NpSeO5, sheet; r2SCAN meta-GGA; ionization potential (IP) 6.78 eV
In2Te3 (diindium tritelluride) [R-3c], (0001) facet, thickness t = 10.0 Å; r2SCAN meta-GGA; ionization potential (IP) 5.72 eV